Relaxed structures from a DFT study of these cases:
- Fe on Ga's site with added H near the interface of amorphous HfO2 on amorphous InGaZnO4
- Fe on Ga's site near the interface of amorphous HfO2 on amorphous InGaZnO4

They can include metastable forms and reference structures, such as a clean host or a free molecule. Learned potentials proposed many of the starting structures, and made any amorphous part.

A periodic cell (FeGa19HHf40In20O160Zn20, charge +3, net moment 1 μB), relaxed in r2SCAN:
261
Lattice="11 0 0 0 11 0 0 0 26.3517" pbc="T T T"
O 7.814 0.995 0.144
O 6.014 8.396 0.159
In 1.68 9.316 0.22
O 4.348 5.702 0.427
O 5.15 0.094 0.488
Ga 0.847 4.334 0.725
O 3.391 8.266 0.661
In 9.495 2.182 0.881
O 10.351 5.6 0.881
Zn 5.144 2.046 0.982
O 0.168 7.958 1.138
Zn 6.879 7.418 1.613
O 7.563 9.813 1.597
O 7.127 5.39 1.708
In 4.79 9.548 1.811
In 1.846 1.045 1.888
In 9.671 9.537 1.856
O 0.727 10.282 1.88
Zn 7.179 0.616 2.047
O 0.704 2.829 1.99
O 1.792 5.342 2.04
O 3.61 2.166 2.224
Ga 8.963 5.511 2.2
In 3.59 6.582 2.162
O 6.575 2.41 2.333
O 8.691 7.459 2.293
Ga 0.619 6.78 2.5
O 9.195 3.675 2.624
O 9.165 0.887 2.681
O 5.276 7.734 2.818
Zn 2.925 3.788 2.95
O 3.199 10.453 2.867
Zn 6.174 4.194 2.976
O 1.978 7.811 3.155
O 5.858 10.904 3.42
O 4.485 4.886 3.533
O 10.389 5.947 3.638
Ga 1.63 9.607 3.579
Zn 4.205 0.958 3.715
Zn 8.178 2.442 3.838
In 0.066 3.859 3.775
O 10.214 9.276 3.933
O 1.187 0.584 4.116
In 9.016 7.588 4.529
In 10.152 0.343 4.595
O 1.94 3.941 4.645
O 7.56 5.969 4.57
In 5.676 7.099 4.774
Ga 6.779 10.34 4.898
O 6.779 3.256 4.987
O 7.169 8.6 5.024
O 3.584 6.732 5.109
O 10.149 2.639 5.18
O 8.141 0.61 5.276
O 3.736 1.724 5.429
O 1.989 9.392 5.465
In 3.584 4.705 5.65
Ga 7.221 4.777 5.933
Zn 5.472 2.121 6.005
In 1.977 0.6 6.087
Ga 2.925 7.99 6.211
O 5.945 0.049 6.425
O 5.562 5.483 6.416
O 9.879 7.511 6.471
O 10.886 10.738 6.543
Zn 0.313 8.809 6.732
O 4.679 8.459 6.793
Ga 10.651 3.073 6.903
Ga 7.791 0.975 7.088
O 8.329 4.908 7.409
O 0.066 4.773 7.47
O 1.756 7.481 7.532
Ga 4.782 10.135 7.521
O 1.014 1.933 7.579
O 6.541 2.293 7.635
Ga 9.754 6.115 7.613
O 3.166 4.277 7.728
Zn 5.513 6.945 7.748
O 3.041 10.713 7.734
O 9.232 2.174 7.765
Zn 1.715 5.636 8.176
O 8.375 10.675 8.258
In 10.395 0.442 8.488
O 7.13 7.341 8.711
Zn 2.29 2.629 8.797
In 7.88 3.457 8.937
O 0.561 9.652 8.984
Zn 5.675 1.411 9.227
O 5.509 10.472 9.207
Ga 4.356 4.432 9.313
O 4.494 6.289 9.264
Ga 2.373 9.845 9.254
O 10.214 6.714 9.372
In 7.459 9.232 9.388
O 4.136 2.541 9.517
O 3.697 8.663 9.82
O 6.197 4.451 9.997
O 2.302 5.335 10.112
Ga 10.84 8.372 10.139
O 7.206 1.893 10.287
O 10.182 1.009 10.466
Ga 3.115 7.016 10.544
In 6.33 6.588 10.559
O 3.006 10.952 10.608
O 1.641 2.493 10.747
O 8.965 3.968 10.659
O 9.213 9.113 10.698
Ga 9.642 5.681 10.826
Fe 4.589 9.891 10.928
O 1.409 7.916 11.042
O 6.216 8.809 11.082
In 8.388 0.58 11.386
Zn 0.796 0.726 11.529
In 3.616 1.792 11.524
Ga 1.749 4.218 11.553
O 8.196 6.489 11.614
O 5.402 0.49 11.714
Zn 6.884 3.337 11.698
O 3.667 3.893 11.879
O 0.04 5.06 11.866
O 4.526 6.714 11.879
In 9.857 3.199 12.507
O 4.064 9.406 12.514
O 0.462 10.047 12.511
H 5.473 0.282 12.655
In 8.672 8.47 12.705
O 8.045 2.135 12.89
Ga 4.475 5.169 12.862
Ga 1.141 8.376 12.935
O 6.208 4.503 13.099
O 8.154 10.508 13.112
O 0.058 1.67 13.18
Zn 5.457 8.189 13.201
O 10.489 7.483 13.273
O 2.985 1.025 13.365
O 1.488 3.971 13.472
O 2.057 6.761 13.467
Zn 7.724 5.801 13.639
O 7.157 7.638 13.778
O 9.433 4.66 13.94
Zn 10.648 10.842 14.021
Hf 0.323 5.691 14.076
Zn 3.292 10.26 14.229
Hf 1.735 2.2 14.425
Hf 7.728 0.985 14.721
O 4.24 5.505 14.661
O 1.862 8.914 14.751
O 4.665 8.295 15.043
O 5.919 2.282 15.084
Hf 3.009 7.136 15.285
O 9.365 0.041 15.416
Hf 5.636 4.234 15.394
O 0.991 0.379 15.569
O 7.293 5.258 15.585
O 8.759 2.462 15.743
O 3.207 2.752 15.777
O 0.479 2.893 15.833
O 1.682 5.596 15.821
O 10.253 6.083 15.812
O 6.432 10.864 15.768
O 3.854 10.644 16.059
Hf 9.114 4.434 16.156
Hf 4.725 1.336 16.511
Hf 5.685 9.144 16.637
Hf 10.353 1.371 16.704
Hf 1.153 9.681 16.769
O 7.375 8.133 16.937
O 2.277 7.851 17.102
O 10.683 8.245 17.153
O 5.407 4.312 17.328
Hf 1.878 3.445 17.375
Hf 0.553 6.406 17.416
O 10.815 4.317 17.578
O 4.905 7.424 17.707
O 10.496 10.635 17.842
O 8.237 4.747 17.919
O 5.908 1.506 18.081
Hf 6.639 6.199 18.111
Hf 8.929 8.794 18.136
O 2.286 10.264 18.249
O 1.04 1.903 18.312
O 9.335 2.016 18.339
O 3.489 2.338 18.251
O 2.065 5.195 18.524
O 5.124 9.893 18.534
O 7.949 10.466 18.624
Hf 3.497 8.516 18.968
Hf 5.218 3.268 19.171
O 8.022 7.242 19.19
Hf 9.764 3.856 19.281
O 10.535 6.116 19.279
Hf 2.531 0.861 19.602
Hf 9.569 0.466 19.659
O 5.734 5.393 19.665
O 1.607 7.806 19.667
Hf 6.26 0.229 19.773
O 9.916 8.892 19.983
O 6.815 2.583 20.208
O 4.526 1.282 20.353
Hf 1.331 5.789 20.353
O 0.453 0.214 20.549
O 8.565 4.845 20.507
O 0.415 4.012 20.632
O 4.213 7.636 20.624
O 2.93 9.965 20.572
O 9.614 2.271 20.797
O 4.124 3.85 20.775
Hf 9.205 6.753 20.866
O 8.041 0.204 20.986
Hf 0.74 9.154 21.011
O 2.225 2.004 21.308
O 5.932 9.911 21.461
Hf 4.625 5.747 21.562
O 0.108 7.021 21.733
Hf 0.34 2.251 21.85
Hf 7.557 3.579 21.767
O 7.865 7.832 21.888
O 2.5 5.949 21.964
Hf 4.116 9.23 22.223
Hf 4.078 2.345 22.286
O 6.453 5.213 22.262
Hf 7.838 9.785 22.422
O 2.014 8.704 22.581
O 10.003 9.584 22.575
O 3.972 0.232 22.825
O 6.123 2.442 22.898
O 8.886 5.574 22.857
O 5.024 7.386 23.077
O 4.091 4.291 23.189
O 8.665 2.875 23.324
O 0.553 0.818 23.444
Hf 1.48 6.966 23.424
O 0.364 3.408 23.5
Hf 7.207 6.694 23.547
O 8.444 0.1 24.082
O 7.187 8.737 24.145
O 3.203 2.128 24.276
Hf 9.641 4.416 24.371
Hf 10.355 10.428 24.377
O 3.911 9.268 24.504
O 6.06 0.296 24.577
Hf 7.228 1.998 24.578
O 0.047 6.033 24.585
O 2.907 6.346 24.697
Hf 4.061 0.244 24.844
O 5.849 5.829 24.88
O 0.544 8.645 24.89
Hf 1.153 2.079 24.982
Hf 3.947 4.346 25.146
O 8.452 6.31 25.265
Hf 4.535 7.418 25.283
O 5.518 3.058 25.719
O 8.202 3.551 25.688
Hf 7.208 10.003 25.779
O 10.741 0.821 25.932
O 10.721 3.356 25.92
Hf 10.108 7.264 25.867
O 2.23 3.683 26.021
O 9.237 9.245 25.964
O 2.335 0.385 26.118
Zn 6.789 4.798 26.245

A periodic cell (FeGa19HHf40In20O160Zn20, charge +1, net moment 1 μB), relaxed in r2SCAN:
261
Lattice="11 0 0 0 11 0 0 0 26.3517" pbc="T T T"
O 7.837 1.051 0.072
O 6.005 8.406 0.136
In 1.685 9.334 0.239
O 4.339 5.706 0.423
O 5.148 0.094 0.477
Ga 0.841 4.338 0.727
O 3.394 8.275 0.666
In 9.495 2.163 0.884
O 10.353 5.603 0.865
Zn 5.193 2.03 1.001
O 0.177 7.961 1.145
Zn 6.913 7.482 1.613
O 7.595 9.789 1.556
O 7.134 5.426 1.691
In 4.819 9.566 1.829
In 1.856 1.057 1.902
In 9.657 9.53 1.877
O 0.709 10.299 1.875
O 0.713 2.839 1.985
O 1.798 5.353 2.036
Zn 7.224 0.595 2.111
O 3.623 2.183 2.227
Ga 8.965 5.517 2.194
In 3.597 6.595 2.168
O 8.721 7.443 2.33
O 6.571 2.423 2.362
Ga 0.627 6.789 2.514
O 9.203 3.685 2.605
O 9.202 0.912 2.693
O 5.285 7.737 2.817
O 3.185 10.474 2.823
Zn 6.155 4.207 2.913
Zn 2.952 3.804 2.968
O 1.983 7.827 3.163
O 4.501 4.922 3.527
O 5.813 10.851 3.461
Ga 1.633 9.63 3.578
Zn 4.211 0.964 3.721
O 10.419 5.936 3.651
Zn 8.157 2.462 3.811
In 0.073 3.855 3.773
O 10.239 9.272 3.947
O 1.197 0.606 4.114
In 9.026 7.577 4.54
In 10.16 0.351 4.6
O 7.576 5.934 4.582
O 1.953 3.953 4.651
In 5.686 7.048 4.76
Ga 6.755 10.301 4.918
O 6.8 3.202 5.035
O 7.165 8.561 5.036
O 3.593 6.722 5.111
O 10.132 2.65 5.168
O 8.14 0.556 5.277
O 3.741 1.746 5.437
O 2.081 9.448 5.44
In 3.573 4.703 5.702
Ga 7.224 4.738 5.939
Zn 5.483 2.082 6.037
In 2.009 0.588 6.098
Ga 2.941 8.009 6.186
O 5.935 0.01 6.449
O 5.558 5.443 6.414
O 9.851 7.516 6.493
O 10.921 10.736 6.528
O 4.684 8.412 6.84
Zn 0.3 8.814 6.797
Ga 10.635 3.079 6.89
Ga 7.806 0.937 7.082
O 8.335 4.869 7.411
O 1.73 7.492 7.45
O 1.008 1.938 7.532
O 0.069 4.779 7.451
Ga 9.739 6.098 7.608
Ga 4.791 10.083 7.577
O 6.565 2.245 7.661
O 9.246 2.147 7.758
O 3.157 4.358 7.806
Zn 5.474 6.865 7.78
O 3.071 10.724 7.788
Zn 1.701 5.703 8.192
O 8.447 10.63 8.21
In 10.436 0.454 8.488
Zn 2.241 2.779 8.707
O 7.142 7.256 8.687
In 7.893 3.412 8.949
O 0.529 9.586 8.898
O 5.633 10.423 9.199
Zn 5.681 1.369 9.252
In 7.534 9.159 9.289
Ga 2.332 9.912 9.315
O 4.121 2.475 9.431
O 4.526 6.249 9.363
O 10.214 6.716 9.366
Ga 4.394 4.378 9.527
O 3.691 8.772 9.844
O 6.262 4.399 10.062
O 2.114 5.67 10.13
Ga 10.843 8.367 10.13
O 7.227 1.843 10.302
O 10.13 0.98 10.485
O 9.113 3.928 10.548
O 1.551 2.802 10.573
In 6.37 6.576 10.582
Ga 3.148 7.15 10.586
O 2.313 0.128 10.65
O 9.211 9.083 10.686
Ga 9.658 5.661 10.801
Fe 4.857 9.857 10.976
O 1.392 8.096 11.115
O 6.405 8.771 11.072
In 8.351 0.493 11.403
In 3.34 1.817 11.354
O 3.735 4.059 11.534
Ga 1.726 4.409 11.453
Zn 0.652 0.445 11.552
O 5.214 0.685 11.643
O 8.216 6.418 11.63
Zn 6.79 3.194 11.741
O 0.009 5.087 11.919
O 4.563 6.781 11.917
In 9.889 3.132 12.393
H 5.045 0.5 12.582
O 0.071 9.898 12.636
In 8.705 8.474 12.714
O 4.266 9.459 12.655
Ga 4.468 5.177 12.794
O 8.077 2.101 12.889
Ga 1.047 8.353 12.996
O 0.133 1.646 13.127
O 6.159 4.433 13.098
O 8.029 10.476 13.146
O 3.033 1.102 13.327
O 10.446 7.382 13.347
Zn 5.529 8.202 13.323
O 1.646 3.991 13.377
O 2.017 6.741 13.453
Zn 7.75 5.729 13.596
O 7.221 7.579 13.795
O 9.46 4.553 13.93
Hf 0.301 5.632 14.071
Zn 10.64 10.897 14.134
Zn 3.359 10.284 14.175
Hf 1.774 2.253 14.364
O 4.194 5.46 14.598
Hf 7.696 0.956 14.728
O 1.882 8.924 14.714
O 5.914 2.259 15.098
Hf 2.986 7.115 15.242
O 4.701 8.178 15.171
Hf 5.587 4.21 15.379
O 9.31 0.028 15.477
O 7.277 5.19 15.531
O 0.985 0.374 15.579
O 8.758 2.438 15.75
O 3.238 2.759 15.771
O 0.499 2.894 15.787
O 1.686 5.561 15.823
O 10.242 6.044 15.816
O 6.397 10.854 15.811
O 3.811 10.63 16.039
Hf 9.085 4.406 16.136
Hf 4.72 1.302 16.515
Hf 10.362 1.379 16.713
Hf 5.693 9.119 16.686
Hf 1.184 9.676 16.76
O 7.385 8.11 16.944
O 2.286 7.832 17.079
O 10.698 8.238 17.133
O 5.397 4.341 17.329
Hf 1.881 3.442 17.352
Hf 0.548 6.388 17.4
O 10.813 4.281 17.573
O 4.941 7.435 17.826
O 10.509 10.627 17.837
O 8.228 4.735 17.912
O 5.909 1.516 18.082
Hf 6.641 6.191 18.144
Hf 8.946 8.788 18.13
O 1.04 1.894 18.283
O 9.329 1.997 18.344
O 3.485 2.335 18.251
O 2.291 10.258 18.257
O 2.06 5.184 18.517
O 5.109 9.925 18.545
O 7.948 10.449 18.619
Hf 3.501 8.517 18.998
Hf 5.215 3.268 19.169
O 8.039 7.239 19.199
Hf 9.763 3.838 19.277
O 10.537 6.115 19.266
Hf 2.536 0.858 19.608
Hf 9.585 0.443 19.658
O 5.748 5.381 19.694
O 1.616 7.806 19.671
Hf 6.27 0.245 19.778
O 9.929 8.916 19.968
O 6.82 2.584 20.201
Hf 1.332 5.79 20.347
O 4.53 1.288 20.353
O 0.476 0.212 20.539
O 8.567 4.833 20.502
O 0.409 4.018 20.629
O 2.943 9.973 20.58
O 4.214 7.639 20.653
O 9.639 2.252 20.785
O 4.13 3.851 20.78
Hf 9.209 6.734 20.878
O 8.052 0.206 20.977
Hf 0.737 9.158 21.022
O 2.23 2.013 21.301
O 5.943 9.922 21.464
Hf 4.626 5.747 21.585
O 0.112 7.017 21.723
Hf 7.542 3.583 21.777
Hf 0.348 2.256 21.856
O 7.883 7.837 21.885
O 2.498 5.944 21.96
Hf 4.125 9.242 22.243
Hf 4.09 2.348 22.298
O 6.459 5.224 22.276
Hf 7.848 9.791 22.424
O 2.026 8.702 22.576
O 10.044 9.577 22.552
O 3.982 0.243 22.829
O 8.892 5.583 22.845
O 6.122 2.449 22.884
O 5.034 7.4 23.085
O 4.097 4.301 23.195
O 8.682 2.877 23.306
O 0.571 0.825 23.432
Hf 1.49 6.969 23.431
O 0.375 3.415 23.499
Hf 7.214 6.718 23.561
O 8.474 0.099 24.038
O 7.199 8.756 24.139
O 3.215 2.136 24.279
Hf 9.645 4.427 24.366
Hf 10.367 10.425 24.371
O 3.914 9.281 24.5
O 6.08 0.306 24.568
Hf 7.259 2.002 24.593
O 0.055 6.035 24.576
O 2.911 6.353 24.69
Hf 4.084 0.255 24.86
O 5.854 5.848 24.883
O 0.577 8.639 24.888
Hf 1.16 2.075 24.985
Hf 3.951 4.35 25.159
O 8.469 6.352 25.246
Hf 4.542 7.433 25.298
O 8.191 3.613 25.643
O 5.517 3.066 25.727
Hf 7.234 10.028 25.806
O 10.761 0.808 25.912
O 10.711 3.342 25.919
Hf 10.13 7.278 25.863
O 9.266 9.248 25.922
O 2.219 3.697 26.009
O 2.346 0.401 26.118
Zn 6.78 4.818 26.25

A periodic cell (FeGa19HHf40In20O160Zn20, charge +2, net moment 2 μB), relaxed in r2SCAN:
261
Lattice="11 0 0 0 11 0 0 0 26.3517" pbc="T T T"
O 7.827 1.052 0.08
O 5.992 8.416 0.128
In 1.669 9.34 0.23
O 4.343 5.706 0.42
O 5.138 0.099 0.484
Ga 0.836 4.333 0.719
O 3.382 8.286 0.654
In 9.494 2.157 0.875
O 10.357 5.61 0.873
Zn 5.174 2.033 0.985
O 0.166 7.967 1.139
Zn 6.912 7.498 1.596
O 7.592 9.783 1.556
O 7.136 5.441 1.663
In 4.8 9.57 1.827
In 1.853 1.05 1.898
In 9.65 9.521 1.873
O 0.697 10.301 1.879
O 0.705 2.832 1.984
O 1.797 5.349 2.024
Zn 7.203 0.593 2.096
In 3.575 6.614 2.133
O 3.614 2.179 2.231
Ga 8.959 5.519 2.194
O 8.715 7.444 2.335
O 6.535 2.426 2.372
Ga 0.612 6.777 2.498
O 9.194 3.689 2.603
O 9.17 0.933 2.708
Zn 6.122 4.231 2.825
O 5.273 7.735 2.799
Zn 2.934 3.813 2.932
O 3.17 10.461 2.851
O 1.969 7.815 3.157
O 4.501 4.929 3.529
O 5.812 10.848 3.47
Ga 1.602 9.612 3.58
Zn 4.207 0.96 3.72
O 10.414 5.931 3.652
Zn 8.114 2.478 3.767
In 0.061 3.847 3.772
O 10.233 9.275 3.955
O 1.178 0.584 4.127
In 9.015 7.572 4.532
In 10.136 0.362 4.598
O 1.951 3.942 4.629
O 7.577 5.919 4.563
In 5.677 7.018 4.718
Ga 6.754 10.286 4.923
O 7.145 8.539 5.047
O 6.833 3.174 5.076
O 3.588 6.72 5.139
O 10.17 2.636 5.194
O 8.142 0.521 5.311
O 3.732 1.723 5.447
O 1.988 9.388 5.471
In 3.588 4.684 5.648
Ga 7.233 4.739 5.932
Zn 5.478 2.09 6.014
In 1.971 0.598 6.09
Ga 2.926 7.989 6.223
O 5.57 5.448 6.415
O 5.941 0.028 6.457
O 9.875 7.504 6.476
O 10.888 10.738 6.554
Zn 0.306 8.809 6.699
O 4.657 8.459 6.836
Ga 10.651 3.071 6.912
Ga 7.783 0.957 7.09
O 8.324 4.909 7.426
O 0.065 4.77 7.489
O 1.745 7.484 7.542
Ga 4.766 10.133 7.545
O 1.012 1.932 7.596
Ga 9.75 6.111 7.619
O 6.534 2.265 7.672
O 3.162 4.269 7.731
Zn 5.522 6.935 7.721
O 9.229 2.168 7.769
O 3.029 10.726 7.754
Zn 1.717 5.637 8.173
O 8.367 10.687 8.303
In 10.394 0.443 8.493
O 7.125 7.341 8.713
Zn 2.292 2.623 8.805
In 7.877 3.443 8.938
O 0.553 9.661 9.012
Zn 5.673 1.402 9.249
O 5.494 10.466 9.235
Ga 4.365 4.43 9.291
O 4.493 6.289 9.252
Ga 2.363 9.844 9.263
O 10.202 6.715 9.38
In 7.448 9.227 9.399
O 4.135 2.543 9.532
O 3.685 8.661 9.833
O 6.194 4.449 9.993
O 2.305 5.328 10.116
Ga 10.833 8.369 10.146
O 7.201 1.893 10.313
O 10.184 1.016 10.475
Ga 3.112 7.008 10.539
In 6.322 6.581 10.551
O 2.994 10.949 10.624
O 8.955 3.964 10.667
O 9.205 9.109 10.712
O 1.64 2.491 10.755
Ga 9.633 5.677 10.829
Fe 4.579 9.885 10.94
O 1.401 7.903 11.047
O 6.206 8.799 11.094
In 8.393 0.573 11.389
Zn 0.802 0.718 11.528
In 3.615 1.79 11.532
Ga 1.747 4.217 11.558
O 8.186 6.484 11.617
O 5.394 0.48 11.728
Zn 6.89 3.334 11.704
O 3.653 3.881 11.912
O 0.036 5.059 11.864
O 4.522 6.705 11.875
In 9.865 3.193 12.507
O 4.051 9.395 12.524
O 0.46 10.041 12.511
H 5.476 0.275 12.669
In 8.665 8.466 12.712
O 8.056 2.13 12.9
Ga 4.474 5.167 12.865
Ga 1.14 8.369 12.935
O 6.206 4.497 13.098
O 8.139 10.501 13.115
O 0.066 1.665 13.182
Zn 5.454 8.182 13.2
O 10.484 7.481 13.278
O 2.988 1.021 13.373
O 1.472 3.971 13.477
O 2.053 6.756 13.471
Zn 7.722 5.794 13.637
O 7.152 7.631 13.787
O 9.432 4.656 13.94
Zn 10.662 10.84 14.026
Hf 0.317 5.689 14.08
Zn 3.293 10.255 14.233
Hf 1.74 2.201 14.426
Hf 7.731 0.981 14.722
O 4.241 5.508 14.663
O 1.858 8.911 14.751
O 4.661 8.294 15.043
O 5.92 2.278 15.085
Hf 3.006 7.136 15.289
O 9.371 0.041 15.412
Hf 5.629 4.23 15.398
O 1 0.381 15.567
O 7.289 5.249 15.579
O 8.762 2.461 15.743
O 3.215 2.761 15.772
O 0.485 2.894 15.833
O 1.679 5.593 15.823
O 10.248 6.082 15.814
O 6.434 10.858 15.765
O 3.857 10.643 16.058
Hf 9.11 4.432 16.159
Hf 4.724 1.336 16.513
Hf 5.684 9.141 16.638
Hf 10.358 1.375 16.705
Hf 1.153 9.682 16.771
O 7.371 8.124 16.936
O 2.273 7.85 17.101
O 10.68 8.244 17.149
O 5.403 4.313 17.329
Hf 1.88 3.449 17.375
Hf 0.549 6.407 17.421
O 10.812 4.315 17.577
O 4.902 7.423 17.704
O 10.505 10.636 17.831
O 8.231 4.745 17.917
O 5.912 1.507 18.074
Hf 6.638 6.199 18.114
Hf 8.926 8.788 18.137
O 3.49 2.337 18.245
O 2.288 10.268 18.243
O 1.039 1.908 18.308
O 9.332 2.009 18.332
O 2.062 5.197 18.523
O 5.129 9.893 18.528
O 7.95 10.463 18.61
Hf 3.496 8.519 18.973
Hf 5.22 3.266 19.175
O 8.021 7.239 19.192
Hf 9.767 3.845 19.286
O 10.53 6.122 19.276
Hf 2.538 0.861 19.606
Hf 9.581 0.456 19.655
O 5.736 5.393 19.665
O 1.605 7.811 19.663
Hf 6.268 0.232 19.771
O 9.915 8.913 19.969
O 6.825 2.588 20.196
O 4.534 1.289 20.345
Hf 1.33 5.799 20.357
O 0.47 0.211 20.537
O 8.565 4.835 20.503
O 0.412 4.022 20.632
O 4.215 7.635 20.617
O 2.948 9.973 20.562
O 9.64 2.256 20.779
O 4.131 3.853 20.777
Hf 9.202 6.738 20.876
O 8.047 0.208 20.971
Hf 0.727 9.159 21.017
O 2.231 2.012 21.299
O 5.939 9.919 21.452
Hf 4.624 5.754 21.569
O 0.106 7.021 21.726
Hf 7.539 3.585 21.774
Hf 0.35 2.253 21.853
O 7.874 7.841 21.879
O 2.501 5.956 21.962
Hf 4.119 9.245 22.227
Hf 4.089 2.351 22.296
O 6.455 5.23 22.261
Hf 7.843 9.793 22.419
O 2.021 8.709 22.565
O 10.033 9.579 22.55
O 3.982 0.244 22.821
O 8.887 5.587 22.843
O 6.121 2.451 22.884
O 5.023 7.404 23.067
O 4.092 4.302 23.19
O 8.682 2.875 23.298
O 0.568 0.824 23.431
Hf 1.487 6.979 23.432
O 0.375 3.413 23.497
Hf 7.209 6.72 23.55
O 8.465 0.102 24.039
O 7.191 8.756 24.133
O 3.211 2.132 24.275
Hf 9.647 4.422 24.354
Hf 10.359 10.426 24.366
O 3.906 9.282 24.488
O 6.073 0.306 24.573
Hf 7.257 2.001 24.588
O 0.052 6.034 24.572
O 2.906 6.358 24.693
Hf 4.078 0.253 24.852
O 5.844 5.854 24.866
O 0.57 8.639 24.879
Hf 1.159 2.075 24.982
Hf 3.949 4.353 25.153
O 8.46 6.351 25.247
Hf 4.537 7.441 25.28
O 8.194 3.607 25.636
O 5.515 3.072 25.723
Hf 7.231 10.026 25.8
O 10.758 0.807 25.913
O 10.708 3.344 25.915
Hf 10.124 7.277 25.855
O 9.261 9.247 25.917
O 2.22 3.692 26.01
O 2.342 0.399 26.12
Zn 6.796 4.833 26.217
